Relaxed structures from a DFT study of an adlayer of atomic F on Al/Cu-terminated η2-CuAl(001) (axes b < c < a)

They can include metastable forms and reference structures, such as a clean host or a free molecule. Learned potentials proposed many of the starting structures, and made any amorphous part.

A slab (Al60Cu55F), relaxed in rev-vdW-DF2 with the first 80 atoms held:
116
Lattice="11.861 0 0 -5.7262 10.3872 0 0 0 27.5" pbc="T T F"
Al 3.222 1.439 6
Cu 5.719 1.651 6.026
Al -0.295 3.516 6
Cu 2.202 3.728 6.026
Al 8.048 5.594 6
Cu -1.315 5.806 6.026
Al 4.531 7.671 6
Cu 7.028 7.883 6.026
Al 1.013 9.749 6
Cu 3.511 9.961 6.026
Al 8.217 1.863 6.053
Al 4.699 3.94 6.053
Al 1.182 6.018 6.053
Al -2.335 8.095 6.053
Al 6.008 10.173 6.053
Cu 1.074 1.818 7.314
Cu 9.417 3.895 7.314
Cu 5.9 5.973 7.314
Cu 2.382 8.05 7.314
Cu -1.135 10.128 7.314
Cu 10.333 1.429 7.399
Cu 6.815 3.507 7.399
Cu 3.298 5.584 7.399
Cu -0.219 7.662 7.399
Cu -3.737 9.739 7.399
Al 5.745 1.694 8.638
Al 2.228 3.772 8.638
Al -1.29 5.849 8.638
Al 7.054 7.926 8.638
Al 3.536 10.004 8.638
Al 2.954 0.985 8.86
Al -0.563 3.063 8.86
Al 7.78 5.14 8.86
Al 4.263 7.217 8.86
Al 0.745 9.295 8.86
Al 0.163 0.276 9.083
Al 8.507 2.353 9.083
Al 4.989 4.431 9.083
Al 1.472 6.508 9.083
Al -2.046 8.586 9.083
Cu 7.436 0.541 10.321
Cu 3.919 2.618 10.321
Cu 0.401 4.696 10.321
Cu -3.116 6.773 10.321
Cu 5.227 8.851 10.321
Cu 4.834 0.152 10.406
Cu 1.317 2.229 10.406
Cu -2.201 4.307 10.406
Cu 6.143 6.384 10.406
Cu 2.625 8.462 10.406
Al 9.552 0.107 11.668
Cu 0.189 0.319 11.694
Al 2.686 0.531 11.72
Al 6.035 2.185 11.668
Cu 8.532 2.397 11.694
Al -0.832 2.608 11.72
Al 2.517 4.262 11.668
Cu 5.015 4.474 11.694
Al 7.512 4.686 11.72
Al -1 6.34 11.668
Cu 1.497 6.551 11.694
Al 3.995 6.763 11.72
Al -4.518 8.417 11.668
Cu -2.02 8.629 11.694
Al 0.477 8.841 11.72
Cu 7.404 0.486 12.982
Cu 3.886 2.564 12.982
Cu 0.369 4.641 12.982
Cu -3.148 6.718 12.982
Cu 5.195 8.796 12.982
Cu 4.802 0.097 13.067
Cu 1.284 2.175 13.067
Cu -2.233 4.252 13.067
Cu 6.111 6.33 13.067
Cu 2.593 8.407 13.067
Al 0.214 0.362 14.305
Al 8.557 2.44 14.305
Al 5.04 4.517 14.305
Al 1.523 6.595 14.305
Al -1.995 8.672 14.305
Al 5.783 1.773 14.525
Al 2.261 3.838 14.529
Al -1.25 5.916 14.526
Al 7.096 7.989 14.529
Al 3.587 10.076 14.525
Al -0.541 3.105 14.743
Al 7.807 5.18 14.743
Al 2.985 1.036 14.756
Al 4.292 7.269 14.756
Al 0.773 9.341 14.751
Cu 7.682 0.957 16.114
Cu 10.211 1.317 16.084
Cu 6.776 3.346 16.083
Cu 3.219 5.443 16.069
Cu -0.303 7.519 16.072
Cu -3.822 9.602 16.069
Cu 4.178 3.052 16.172
Cu 0.653 5.134 16.175
Cu -2.854 7.205 16.175
Cu 5.482 9.287 16.171
Al 0.561 0.986 17.117
Al 5.419 5.122 17.117
Al 1.895 7.225 17.12
Al -1.623 9.303 17.12
Cu -0.487 3.204 17.229
Cu 7.867 5.275 17.229
Cu 3.042 1.141 17.26
Al 5.531 1.316 17.303
Al 1.988 3.382 17.296
Al -1.567 5.38 17.256
Cu 4.357 7.37 17.26
Al 6.828 7.528 17.296
Cu 0.837 9.451 17.257
Al 3.308 9.634 17.303
Al 8.832 2.905 17.56
F 8.544 2.415 19.154

A slab (Al60Cu55F), relaxed in rev-vdW-DF2 with the first 80 atoms held:
116
Lattice="11.861 0 0 -5.7262 10.3872 0 0 0 27.5" pbc="T T F"
Al 3.222 1.439 6
Cu 5.719 1.651 6.026
Al -0.295 3.516 6
Cu 2.202 3.728 6.026
Al 8.048 5.594 6
Cu -1.315 5.806 6.026
Al 4.531 7.671 6
Cu 7.028 7.883 6.026
Al 1.013 9.749 6
Cu 3.511 9.961 6.026
Al 8.217 1.863 6.053
Al 4.699 3.94 6.053
Al 1.182 6.018 6.053
Al -2.335 8.095 6.053
Al 6.008 10.173 6.053
Cu 1.074 1.818 7.314
Cu 9.417 3.895 7.314
Cu 5.9 5.973 7.314
Cu 2.382 8.05 7.314
Cu -1.135 10.128 7.314
Cu 10.333 1.429 7.399
Cu 6.815 3.507 7.399
Cu 3.298 5.584 7.399
Cu -0.219 7.662 7.399
Cu -3.737 9.739 7.399
Al 5.745 1.694 8.638
Al 2.228 3.772 8.638
Al -1.29 5.849 8.638
Al 7.054 7.926 8.638
Al 3.536 10.004 8.638
Al 2.954 0.985 8.86
Al -0.563 3.063 8.86
Al 7.78 5.14 8.86
Al 4.263 7.217 8.86
Al 0.745 9.295 8.86
Al 0.163 0.276 9.083
Al 8.507 2.353 9.083
Al 4.989 4.431 9.083
Al 1.472 6.508 9.083
Al -2.046 8.586 9.083
Cu 7.436 0.541 10.321
Cu 3.919 2.618 10.321
Cu 0.401 4.696 10.321
Cu -3.116 6.773 10.321
Cu 5.227 8.851 10.321
Cu 4.834 0.152 10.406
Cu 1.317 2.229 10.406
Cu -2.201 4.307 10.406
Cu 6.143 6.384 10.406
Cu 2.625 8.462 10.406
Al 9.552 0.107 11.668
Cu 0.189 0.319 11.694
Al 2.686 0.531 11.72
Al 6.035 2.185 11.668
Cu 8.532 2.397 11.694
Al -0.832 2.608 11.72
Al 2.517 4.262 11.668
Cu 5.015 4.474 11.694
Al 7.512 4.686 11.72
Al -1 6.34 11.668
Cu 1.497 6.551 11.694
Al 3.995 6.763 11.72
Al -4.518 8.417 11.668
Cu -2.02 8.629 11.694
Al 0.477 8.841 11.72
Cu 7.404 0.486 12.982
Cu 3.886 2.564 12.982
Cu 0.369 4.641 12.982
Cu -3.148 6.718 12.982
Cu 5.195 8.796 12.982
Cu 4.802 0.097 13.067
Cu 1.284 2.175 13.067
Cu -2.233 4.252 13.067
Cu 6.111 6.33 13.067
Cu 2.593 8.407 13.067
Al 0.214 0.362 14.305
Al 8.557 2.44 14.305
Al 5.04 4.517 14.305
Al 1.523 6.595 14.305
Al -1.995 8.672 14.305
Al 5.79 1.767 14.539
Al 2.309 3.829 14.512
Al 7.098 7.993 14.535
Al 3.581 10.067 14.533
Al -1.314 5.887 14.569
Al -0.532 3.066 14.717
Al 0.79 9.37 14.729
Al 2.987 1.026 14.757
Al 7.794 5.213 14.784
Al 4.282 7.261 14.781
Cu 0.625 5.05 15.944
Cu -0.287 7.559 15.918
Cu 10.246 1.289 16.074
Cu 6.76 3.375 16.098
Cu 3.153 5.458 16.135
Cu -3.83 9.595 16.082
Cu 7.703 0.975 16.184
Cu 4.191 3.065 16.195
Cu 5.454 9.265 16.204
Cu -2.799 7.213 16.268
Al 0.576 0.999 17.116
Al 8.979 3.115 17.124
Al 5.426 5.155 17.112
Al -1.614 9.295 17.107
Cu -0.467 3.245 17.227
Cu 0.828 9.414 17.226
Cu 3.043 1.146 17.254
Al 5.525 1.292 17.302
Al 1.984 3.404 17.277
Cu 7.967 5.32 17.309
Cu 4.26 7.332 17.311
Al 6.807 7.526 17.299
Al 3.244 9.537 17.281
Al 1.603 7.01 17.442
Al -1.224 5.632 17.536
F 0.22 6.344 18.638

A slab (Al60Cu55F3), relaxed in rev-vdW-DF2 with the first 80 atoms held:
118
Lattice="11.861 0 0 -5.7262 10.3872 0 0 0 27.5" pbc="T T F"
Al 3.222 1.439 6
Cu 5.719 1.651 6.026
Al -0.295 3.516 6
Cu 2.202 3.728 6.026
Al 8.048 5.594 6
Cu -1.315 5.806 6.026
Al 4.531 7.671 6
Cu 7.028 7.883 6.026
Al 1.013 9.749 6
Cu 3.511 9.961 6.026
Al 8.217 1.863 6.053
Al 4.699 3.94 6.053
Al 1.182 6.018 6.053
Al -2.335 8.095 6.053
Al 6.008 10.173 6.053
Cu 1.074 1.818 7.314
Cu 9.417 3.895 7.314
Cu 5.9 5.973 7.314
Cu 2.382 8.05 7.314
Cu -1.135 10.128 7.314
Cu 10.333 1.429 7.399
Cu 6.815 3.507 7.399
Cu 3.298 5.584 7.399
Cu -0.219 7.662 7.399
Cu -3.737 9.739 7.399
Al 5.745 1.694 8.638
Al 2.228 3.772 8.638
Al -1.29 5.849 8.638
Al 7.054 7.926 8.638
Al 3.536 10.004 8.638
Al 2.954 0.985 8.86
Al -0.563 3.063 8.86
Al 7.78 5.14 8.86
Al 4.263 7.217 8.86
Al 0.745 9.295 8.86
Al 0.163 0.276 9.083
Al 8.507 2.353 9.083
Al 4.989 4.431 9.083
Al 1.472 6.508 9.083
Al -2.046 8.586 9.083
Cu 7.436 0.541 10.321
Cu 3.919 2.618 10.321
Cu 0.401 4.696 10.321
Cu -3.116 6.773 10.321
Cu 5.227 8.851 10.321
Cu 4.834 0.152 10.406
Cu 1.317 2.229 10.406
Cu -2.201 4.307 10.406
Cu 6.143 6.384 10.406
Cu 2.625 8.462 10.406
Al 9.552 0.107 11.668
Cu 0.189 0.319 11.694
Al 2.686 0.531 11.72
Al 6.035 2.185 11.668
Cu 8.532 2.397 11.694
Al -0.832 2.608 11.72
Al 2.517 4.262 11.668
Cu 5.015 4.474 11.694
Al 7.512 4.686 11.72
Al -1 6.34 11.668
Cu 1.497 6.551 11.694
Al 3.995 6.763 11.72
Al -4.518 8.417 11.668
Cu -2.02 8.629 11.694
Al 0.477 8.841 11.72
Cu 7.404 0.486 12.982
Cu 3.886 2.564 12.982
Cu 0.369 4.641 12.982
Cu -3.148 6.718 12.982
Cu 5.195 8.796 12.982
Cu 4.802 0.097 13.067
Cu 1.284 2.175 13.067
Cu -2.233 4.252 13.067
Cu 6.111 6.33 13.067
Cu 2.593 8.407 13.067
Al 0.214 0.362 14.305
Al 8.557 2.44 14.305
Al 5.04 4.517 14.305
Al 1.523 6.595 14.305
Al -1.995 8.672 14.305
Al 7.098 8.002 14.526
Al 3.581 10.08 14.526
Al 5.757 1.724 14.596
Al 2.244 3.8 14.597
Al -1.27 5.874 14.596
Al 2.969 1.01 14.705
Al -0.549 3.088 14.705
Al 7.781 5.2 14.722
Al 4.295 7.273 14.743
Al 0.797 9.324 14.722
Cu 6.747 3.381 16.028
Cu 3.226 5.463 16.029
Cu -0.297 7.541 16.028
Cu 10.252 1.297 16.067
Cu -3.814 9.605 16.067
Cu 7.673 1.001 16.168
Cu 4.177 3.062 16.162
Cu 0.665 5.136 16.163
Cu -2.828 7.203 16.168
Cu 5.494 9.303 16.189
Al 0.63 1.067 17.093
Al 8.956 3.111 17.125
Al 5.402 5.118 17.145
Al 1.873 7.202 17.145
Al -1.6 9.345 17.125
Cu 3.067 1.171 17.173
Cu -0.456 3.251 17.173
Cu 7.889 5.302 17.203
Cu 4.355 7.375 17.242
Cu 0.834 9.469 17.203
Al 6.846 7.536 17.295
Al 3.294 9.634 17.295
Al 5.571 1.444 17.611
Al 2.08 3.523 17.613
Al -1.425 5.576 17.611
F 5.974 1.972 19.157
F 2.414 4.087 19.161
F -1.157 6.185 19.156

A slab (Al60Cu55F3), relaxed in rev-vdW-DF2 with the first 80 atoms held:
118
Lattice="11.861 0 0 -5.7262 10.3872 0 0 0 27.5" pbc="T T F"
Al 3.222 1.439 6
Cu 5.719 1.651 6.026
Al -0.295 3.516 6
Cu 2.202 3.728 6.026
Al 8.048 5.594 6
Cu -1.315 5.806 6.026
Al 4.531 7.671 6
Cu 7.028 7.883 6.026
Al 1.013 9.749 6
Cu 3.511 9.961 6.026
Al 8.217 1.863 6.053
Al 4.699 3.94 6.053
Al 1.182 6.018 6.053
Al -2.335 8.095 6.053
Al 6.008 10.173 6.053
Cu 1.074 1.818 7.314
Cu 9.417 3.895 7.314
Cu 5.9 5.973 7.314
Cu 2.382 8.05 7.314
Cu -1.135 10.128 7.314
Cu 10.333 1.429 7.399
Cu 6.815 3.507 7.399
Cu 3.298 5.584 7.399
Cu -0.219 7.662 7.399
Cu -3.737 9.739 7.399
Al 5.745 1.694 8.638
Al 2.228 3.772 8.638
Al -1.29 5.849 8.638
Al 7.054 7.926 8.638
Al 3.536 10.004 8.638
Al 2.954 0.985 8.86
Al -0.563 3.063 8.86
Al 7.78 5.14 8.86
Al 4.263 7.217 8.86
Al 0.745 9.295 8.86
Al 0.163 0.276 9.083
Al 8.507 2.353 9.083
Al 4.989 4.431 9.083
Al 1.472 6.508 9.083
Al -2.046 8.586 9.083
Cu 7.436 0.541 10.321
Cu 3.919 2.618 10.321
Cu 0.401 4.696 10.321
Cu -3.116 6.773 10.321
Cu 5.227 8.851 10.321
Cu 4.834 0.152 10.406
Cu 1.317 2.229 10.406
Cu -2.201 4.307 10.406
Cu 6.143 6.384 10.406
Cu 2.625 8.462 10.406
Al 9.552 0.107 11.668
Cu 0.189 0.319 11.694
Al 2.686 0.531 11.72
Al 6.035 2.185 11.668
Cu 8.532 2.397 11.694
Al -0.832 2.608 11.72
Al 2.517 4.262 11.668
Cu 5.015 4.474 11.694
Al 7.512 4.686 11.72
Al -1 6.34 11.668
Cu 1.497 6.551 11.694
Al 3.995 6.763 11.72
Al -4.518 8.417 11.668
Cu -2.02 8.629 11.694
Al 0.477 8.841 11.72
Cu 7.404 0.486 12.982
Cu 3.886 2.564 12.982
Cu 0.369 4.641 12.982
Cu -3.148 6.718 12.982
Cu 5.195 8.796 12.982
Cu 4.802 0.097 13.067
Cu 1.284 2.175 13.067
Cu -2.233 4.252 13.067
Cu 6.111 6.33 13.067
Cu 2.593 8.407 13.067
Al 0.214 0.362 14.305
Al 8.557 2.44 14.305
Al 5.04 4.517 14.305
Al 1.523 6.595 14.305
Al -1.995 8.672 14.305
Al 5.784 1.778 14.52
Al -1.249 5.918 14.525
Al 3.591 10.078 14.52
Al 2.238 3.795 14.595
Al 7.07 7.947 14.595
Al 3.006 1.012 14.722
Al -0.57 3.1 14.713
Al 7.817 5.152 14.713
Al 4.261 7.276 14.722
Al 0.768 9.334 14.742
Cu 3.231 5.451 16.026
Cu -3.821 9.616 16.026
Cu 7.677 0.949 16.104
Cu 10.218 1.312 16.072
Cu 6.768 3.35 16.072
Cu -0.304 7.519 16.07
Cu 4.16 3.071 16.167
Cu 0.67 5.117 16.157
Cu -2.878 7.212 16.157
Cu 5.507 9.28 16.167
Al 0.582 1.017 17.129
Al 5.435 5.155 17.129
Al 1.898 7.201 17.127
Al -1.645 9.294 17.127
Cu 3.034 1.158 17.202
Cu -0.484 3.216 17.177
Cu 7.876 5.283 17.177
Cu 4.375 7.371 17.202
Cu 0.835 9.446 17.244
Al 5.517 1.331 17.298
Al -1.545 5.418 17.273
Al 3.328 9.629 17.298
Al 8.837 2.913 17.53
Al 2.046 3.493 17.597
Al 6.897 7.633 17.597
F 8.539 2.407 19.112
F 2.371 4.064 19.147
F 7.24 8.193 19.147

A slab (Al60Cu55F3), relaxed in rev-vdW-DF2 with the first 80 atoms held:
118
Lattice="11.861 0 0 -5.7262 10.3872 0 0 0 27.5" pbc="T T F"
Al 3.222 1.439 6
Cu 5.719 1.651 6.026
Al -0.295 3.516 6
Cu 2.202 3.728 6.026
Al 8.048 5.594 6
Cu -1.315 5.806 6.026
Al 4.531 7.671 6
Cu 7.028 7.883 6.026
Al 1.013 9.749 6
Cu 3.511 9.961 6.026
Al 8.217 1.863 6.053
Al 4.699 3.94 6.053
Al 1.182 6.018 6.053
Al -2.335 8.095 6.053
Al 6.008 10.173 6.053
Cu 1.074 1.818 7.314
Cu 9.417 3.895 7.314
Cu 5.9 5.973 7.314
Cu 2.382 8.05 7.314
Cu -1.135 10.128 7.314
Cu 10.333 1.429 7.399
Cu 6.815 3.507 7.399
Cu 3.298 5.584 7.399
Cu -0.219 7.662 7.399
Cu -3.737 9.739 7.399
Al 5.745 1.694 8.638
Al 2.228 3.772 8.638
Al -1.29 5.849 8.638
Al 7.054 7.926 8.638
Al 3.536 10.004 8.638
Al 2.954 0.985 8.86
Al -0.563 3.063 8.86
Al 7.78 5.14 8.86
Al 4.263 7.217 8.86
Al 0.745 9.295 8.86
Al 0.163 0.276 9.083
Al 8.507 2.353 9.083
Al 4.989 4.431 9.083
Al 1.472 6.508 9.083
Al -2.046 8.586 9.083
Cu 7.436 0.541 10.321
Cu 3.919 2.618 10.321
Cu 0.401 4.696 10.321
Cu -3.116 6.773 10.321
Cu 5.227 8.851 10.321
Cu 4.834 0.152 10.406
Cu 1.317 2.229 10.406
Cu -2.201 4.307 10.406
Cu 6.143 6.384 10.406
Cu 2.625 8.462 10.406
Al 9.552 0.107 11.668
Cu 0.189 0.319 11.694
Al 2.686 0.531 11.72
Al 6.035 2.185 11.668
Cu 8.532 2.397 11.694
Al -0.832 2.608 11.72
Al 2.517 4.262 11.668
Cu 5.015 4.474 11.694
Al 7.512 4.686 11.72
Al -1 6.34 11.668
Cu 1.497 6.551 11.694
Al 3.995 6.763 11.72
Al -4.518 8.417 11.668
Cu -2.02 8.629 11.694
Al 0.477 8.841 11.72
Cu 7.404 0.486 12.982
Cu 3.886 2.564 12.982
Cu 0.369 4.641 12.982
Cu -3.148 6.718 12.982
Cu 5.195 8.796 12.982
Cu 4.802 0.097 13.067
Cu 1.284 2.175 13.067
Cu -2.233 4.252 13.067
Cu 6.111 6.33 13.067
Cu 2.593 8.407 13.067
Al 0.214 0.362 14.305
Al 8.557 2.44 14.305
Al 5.04 4.517 14.305
Al 1.523 6.595 14.305
Al -1.995 8.672 14.305
Al 5.789 1.769 14.526
Al -1.246 5.923 14.526
Al 2.244 3.8 14.596
Al 7.064 7.956 14.598
Al 3.557 10.027 14.598
Al 3.001 1.016 14.721
Al -0.559 3.118 14.721
Al 7.823 5.163 14.728
Al 4.281 7.248 14.698
Al 0.745 9.344 14.728
Cu 10.266 1.302 16.027
Cu 3.226 5.463 16.026
Cu -3.816 9.619 16.027
Cu 6.73 3.375 16.068
Cu -0.294 7.524 16.068
Cu 7.715 0.962 16.16
Cu 4.163 3.078 16.174
Cu 0.685 5.131 16.174
Cu -2.883 7.221 16.16
Cu 5.495 9.304 16.176
Al 0.598 1.012 17.149
Al 8.932 3.058 17.121
Al 5.426 5.201 17.122
Al 1.935 7.263 17.122
Al -1.635 9.298 17.121
Cu 3.047 1.159 17.203
Cu -0.457 3.228 17.203
Cu 7.873 5.31 17.209
Cu 4.374 7.407 17.168
Cu 0.849 9.459 17.209
Al 5.528 1.327 17.302
Al -1.507 5.482 17.302
Al 2.064 3.494 17.609
Al 6.879 7.676 17.614
Al 3.401 9.73 17.613
F 2.401 4.066 19.156
F 7.292 8.196 19.159
F 3.657 10.343 19.159

A slab (Al60Cu55F3), relaxed in rev-vdW-DF2 with the first 80 atoms held:
118
Lattice="11.861 0 0 -5.7262 10.3872 0 0 0 27.5" pbc="T T F"
Al 3.222 1.439 6
Cu 5.719 1.651 6.026
Al -0.295 3.516 6
Cu 2.202 3.728 6.026
Al 8.048 5.594 6
Cu -1.315 5.806 6.026
Al 4.531 7.671 6
Cu 7.028 7.883 6.026
Al 1.013 9.749 6
Cu 3.511 9.961 6.026
Al 8.217 1.863 6.053
Al 4.699 3.94 6.053
Al 1.182 6.018 6.053
Al -2.335 8.095 6.053
Al 6.008 10.173 6.053
Cu 1.074 1.818 7.314
Cu 9.417 3.895 7.314
Cu 5.9 5.973 7.314
Cu 2.382 8.05 7.314
Cu -1.135 10.128 7.314
Cu 10.333 1.429 7.399
Cu 6.815 3.507 7.399
Cu 3.298 5.584 7.399
Cu -0.219 7.662 7.399
Cu -3.737 9.739 7.399
Al 5.745 1.694 8.638
Al 2.228 3.772 8.638
Al -1.29 5.849 8.638
Al 7.054 7.926 8.638
Al 3.536 10.004 8.638
Al 2.954 0.985 8.86
Al -0.563 3.063 8.86
Al 7.78 5.14 8.86
Al 4.263 7.217 8.86
Al 0.745 9.295 8.86
Al 0.163 0.276 9.083
Al 8.507 2.353 9.083
Al 4.989 4.431 9.083
Al 1.472 6.508 9.083
Al -2.046 8.586 9.083
Cu 7.436 0.541 10.321
Cu 3.919 2.618 10.321
Cu 0.401 4.696 10.321
Cu -3.116 6.773 10.321
Cu 5.227 8.851 10.321
Cu 4.834 0.152 10.406
Cu 1.317 2.229 10.406
Cu -2.201 4.307 10.406
Cu 6.143 6.384 10.406
Cu 2.625 8.462 10.406
Al 9.552 0.107 11.668
Cu 0.189 0.319 11.694
Al 2.686 0.531 11.72
Al 6.035 2.185 11.668
Cu 8.532 2.397 11.694
Al -0.832 2.608 11.72
Al 2.517 4.262 11.668
Cu 5.015 4.474 11.694
Al 7.512 4.686 11.72
Al -1 6.34 11.668
Cu 1.497 6.551 11.694
Al 3.995 6.763 11.72
Al -4.518 8.417 11.668
Cu -2.02 8.629 11.694
Al 0.477 8.841 11.72
Cu 7.404 0.486 12.982
Cu 3.886 2.564 12.982
Cu 0.369 4.641 12.982
Cu -3.148 6.718 12.982
Cu 5.195 8.796 12.982
Cu 4.802 0.097 13.067
Cu 1.284 2.175 13.067
Cu -2.233 4.252 13.067
Cu 6.111 6.33 13.067
Cu 2.593 8.407 13.067
Al 0.214 0.362 14.305
Al 8.557 2.44 14.305
Al 5.04 4.517 14.305
Al 1.523 6.595 14.305
Al -1.995 8.672 14.305
Al 5.785 1.767 14.525
Al 7.11 8 14.519
Al 3.575 10.089 14.52
Al 2.225 3.781 14.615
Al -1.268 5.869 14.596
Al 2.995 0.994 14.713
Al -0.56 3.076 14.691
Al 7.773 5.194 14.731
Al 4.288 7.267 14.731
Al 0.785 9.346 14.746
Cu 3.224 5.459 16.019
Cu -0.3 7.539 16.033
Cu 10.295 1.266 16.072
Cu 6.747 3.361 16.072
Cu 5.472 9.256 16.099
Cu -3.865 9.628 16.074
Cu 7.7 0.989 16.188
Cu 4.144 3.067 16.152
Cu 0.664 5.131 16.162
Cu -2.838 7.191 16.159
Al 9.009 3.102 17.095
Cu -0.396 3.189 17.141
Al 5.406 5.128 17.129
Al 1.873 7.192 17.15
Al -1.669 9.302 17.121
Cu 2.974 1.177 17.173
Cu 7.902 5.288 17.211
Cu 4.356 7.363 17.235
Cu 0.817 9.457 17.245
Al 5.472 1.322 17.284
Al 6.848 7.546 17.296
Al 3.314 9.613 17.288
Al 0.495 0.859 17.568
Al 2.043 3.494 17.639
Al -1.409 5.542 17.598
F 0.139 0.265 19.108
F 2.511 4.117 19.133
F -1.136 6.131 19.15

A slab (Al60Cu55F5), relaxed in rev-vdW-DF2 with the first 80 atoms held:
120
Lattice="11.861 0 0 -5.7262 10.3872 0 0 0 27.5" pbc="T T F"
Al 3.222 1.439 6
Cu 5.719 1.651 6.026
Al -0.295 3.516 6
Cu 2.202 3.728 6.026
Al 8.048 5.594 6
Cu -1.315 5.806 6.026
Al 4.531 7.671 6
Cu 7.028 7.883 6.026
Al 1.013 9.749 6
Cu 3.511 9.961 6.026
Al 8.217 1.863 6.053
Al 4.699 3.94 6.053
Al 1.182 6.018 6.053
Al -2.335 8.095 6.053
Al 6.008 10.173 6.053
Cu 1.074 1.818 7.314
Cu 9.417 3.895 7.314
Cu 5.9 5.973 7.314
Cu 2.382 8.05 7.314
Cu -1.135 10.128 7.314
Cu 10.333 1.429 7.399
Cu 6.815 3.507 7.399
Cu 3.298 5.584 7.399
Cu -0.219 7.662 7.399
Cu -3.737 9.739 7.399
Al 5.745 1.694 8.638
Al 2.228 3.772 8.638
Al -1.29 5.849 8.638
Al 7.054 7.926 8.638
Al 3.536 10.004 8.638
Al 2.954 0.985 8.86
Al -0.563 3.063 8.86
Al 7.78 5.14 8.86
Al 4.263 7.217 8.86
Al 0.745 9.295 8.86
Al 0.163 0.276 9.083
Al 8.507 2.353 9.083
Al 4.989 4.431 9.083
Al 1.472 6.508 9.083
Al -2.046 8.586 9.083
Cu 7.436 0.541 10.321
Cu 3.919 2.618 10.321
Cu 0.401 4.696 10.321
Cu -3.116 6.773 10.321
Cu 5.227 8.851 10.321
Cu 4.834 0.152 10.406
Cu 1.317 2.229 10.406
Cu -2.201 4.307 10.406
Cu 6.143 6.384 10.406
Cu 2.625 8.462 10.406
Al 9.552 0.107 11.668
Cu 0.189 0.319 11.694
Al 2.686 0.531 11.72
Al 6.035 2.185 11.668
Cu 8.532 2.397 11.694
Al -0.832 2.608 11.72
Al 2.517 4.262 11.668
Cu 5.015 4.474 11.694
Al 7.512 4.686 11.72
Al -1 6.34 11.668
Cu 1.497 6.551 11.694
Al 3.995 6.763 11.72
Al -4.518 8.417 11.668
Cu -2.02 8.629 11.694
Al 0.477 8.841 11.72
Cu 7.404 0.486 12.982
Cu 3.886 2.564 12.982
Cu 0.369 4.641 12.982
Cu -3.148 6.718 12.982
Cu 5.195 8.796 12.982
Cu 4.802 0.097 13.067
Cu 1.284 2.175 13.067
Cu -2.233 4.252 13.067
Cu 6.111 6.33 13.067
Cu 2.593 8.407 13.067
Al 0.214 0.362 14.305
Al 8.557 2.44 14.305
Al 5.04 4.517 14.305
Al 1.523 6.595 14.305
Al -1.995 8.672 14.305
Al 5.762 1.723 14.594
Al 2.245 3.801 14.594
Al -1.273 5.878 14.594
Al 7.071 7.956 14.594
Al 3.554 10.033 14.594
Al 2.972 1.015 14.698
Al -0.546 3.092 14.697
Al 7.798 5.17 14.697
Al 4.28 7.247 14.697
Al 0.763 9.325 14.697
Cu 10.259 1.305 16.022
Cu 6.742 3.382 16.022
Cu 3.224 5.46 16.022
Cu -0.293 7.537 16.022
Cu -3.81 9.615 16.022
Cu 7.694 0.978 16.152
Cu 4.177 3.055 16.152
Cu 0.659 5.133 16.152
Cu -2.858 7.21 16.152
Cu 5.485 9.288 16.152
Al 0.595 1.008 17.148
Al 8.938 3.085 17.148
Al 5.421 5.162 17.148
Al 1.904 7.24 17.148
Al -1.614 9.318 17.148
Cu 3.057 1.159 17.164
Cu -0.461 3.236 17.163
Cu 7.883 5.314 17.163
Cu 4.365 7.391 17.163
Cu 0.848 9.469 17.163
Al 5.59 1.433 17.6
Al 2.073 3.51 17.6
Al -1.444 5.587 17.6
Al 6.899 7.665 17.6
Al 3.382 9.742 17.6
F 5.944 2.03 19.126
F 2.426 4.108 19.126
F -1.091 6.185 19.126
F 7.252 8.262 19.126
F 3.735 10.34 19.126
